(22-3)-oriented monoclinic Bi2Mg8Te5 surface [C2]; r2SCAN+rVV10; surface formation energy: 0.5 J m-2
tetragonal ZrGeO4 (zirconium germanate) [I41/a], (114) face; r2SCAN meta-GGA; surface formation energy: 1.3 J m-2
(130)-oriented monoclinic SnSiSe3 surface [Cc]; r2SCAN+rVV10; surface formation energy: 0.2 J m-2
(103)-oriented tetragonal Pd2PtCuHg2 surface [P4mm]; r2SCAN meta-GGA; surface formation energy: 1.1 J m-2